Calculated properties

compound, space group, system, method, remark, formation energy E_f [eV]
IrCo6Ni5, Cmmm, "neutral vacancy on the nickel sublattice (site 3 of 3), vs. pure elements, 36 atoms/cell", HSE, doubtful: it includes the strain energy of another functional's geometry, 0.73
NbVMo2, Fm-3m, "neutral vacancy on the niobium sublattice, vs. pure elements, 32 atoms/cell", HSE, doubtful: it includes the strain energy of another functional's geometry, 4.03
Ti3TaGe2Si6, C222, "neutral vacancy on the silicon sublattice (14-fold site), vs. pure elements, 24 atoms/cell", SCAN+rVV10, doubtful: it includes the strain energy of another functional's geometry, 2.36
Hf2WSi3C6, P3m1, "neutral carbon on the silicon site (site 1 of 3), vs. pure elements, 36 atoms/cell", GGA-PBEsol, -, 4.57
YFePdSi2, I-4m2, "neutral Fe interstitial, 25-atom cell, from the pure elements", MACE-MPA-0 (machine-learned potential), -, 2.34
Nb2MoAlC2, P3m1, "neutral vacancy on the carbon sublattice (site 4 of 4), vs. pure elements, 48 atoms/cell", GGA-PBEsol, doubtful, 0.07
YPt3Ga4, P4/mmm, "neutral vacancy on the platinum sublattice (8-fold site), vs. pure elements, 32 atoms/cell", SOGGA, doubtful: it includes the strain energy of another functional's geometry, 2.13
GdMnSi, P4/nmm, "neutral Gd vacancy, 24-atom cell, from the pure elements", HSE, doubtful: it includes the strain energy of another functional's geometry, 2.94